DFT results

the gas-phase dissociation AlCl(OMe) → Al(OMe) + Cl was studied in r²SCAN-D4//ωB97X-D3(BJ) (remark: not checked against measurements), where its bond dissociation energy at 0 K equals 3.27 eV.
the gas-phase dissociation C5Me5H → C5Me5 + H (parent molecule: pentamethylcyclopentadiene) was studied in PBE0-D3(BJ)//ωB97X-D3(BJ) (remark: not checked against measurements), where its bond dissociation energy at 0 K equals 3.12 eV.
Within PBE0-D3(BJ)//ωB97X-D3(BJ), the gas-phase dissociation Sb(iPr)Cl2 → SbCl2 + iPr (remark: not checked against measurements) is found to have a bond dissociation energy at 0 K of 2.20 eV.
the gas-phase dissociation GePhCl3 → GeCl3 + Ph was studied in B2GP-PLYP-D3(BJ)//ωB97X-D3(BJ) (remark: not checked against measurements), where its bond dissociation energy at 0 K equals 3.86 eV.